Computed values

Calculations on orthorhombic ClFeN$_{2}$Zr in #22 with vdW-DF-C09 yield a calculated band-gap energy of 0.00 eV.
Calculations on orthorhombic Al$_{2}$AsGa$_{2}$P$_{3}$ in #38 with revPBE yield a calculated band-gap energy of 1.41 eV.
With PBE+D3(BJ), we obtain for trigonal Bi$_{6}$SeTe$_{5}$ in #156 (-1% uniaxial strain along [1-100]) (remark: doubtful: the gap is so narrow that the bands may be crossed or inverted) a calculated band-gap energy of 0.11 eV.
With r2SCAN, we obtain for LiNbO2 in P3m1 a calculated band-gap energy of 0.00 eV.
With r2SCAN0, we obtain for orthorhombic Br$_{3}$Cl$_{3}$Cs$_{2}$Tl$_{2}$ in #42 (-1.6% uniaxial strain along [010]) a calculated band-gap energy of 1.97 eV.
Calculations on tetragonal ISe$_{8}$V$_{2}$ in #97 (+1.5% uniaxial strain along [110]) with PBE (remark: doubtful: the gap is so narrow that the bands may be crossed or inverted) yield a calculated band-gap energy of 0.06 eV.
Calculations on monoclinic AsIn$_{4}$P$_{3}$ in #8 (+1.5% biaxial strain in the (001) plane) with HSE06@PBE yield a calculated band-gap energy of 0.80 eV.
With PBEsol, we obtain for trigonal Hf$_{2}$O$_{6}$Zr in #164 (at 15 GPa) a calculated band-gap energy of 3.60 eV.
With HSE06@PBE, we obtain for orthorhombic O$_{8}$SiSn$_{3}$ in #65 (+3% uniaxial strain along [001]) a calculated band-gap energy of 2.51 eV.
Calculations on hexagonal GeO$_{4}$Si in #173 with HSE06@PBE yield a calculated band-gap energy of 6.30 eV.
Calculations on rhombohedral BrIPb in #160 (+2.4% biaxial strain in the (0001) plane) with HSE06@PBE yield a calculated band-gap energy of 3.09 eV.
Calculations on a two-dimensional structure of BrCdI (-0.8% biaxial strain in its plane) with PBEsol yield a calculated band-gap energy of 2.55 eV.